Computed values

Sn3GeS8 in P2/m, #10, 2D sheet, 2-layer stack by r2SCAN+D3(BJ) (remark: doubtful: the result may have an error that comes from the set-up or the analysis) → electron effective mass 0.40 electron masses
magnesium zinc oxide (Mg4ZnO5) in C2/m, #12 by PBE → electron effective mass 0.33 electron masses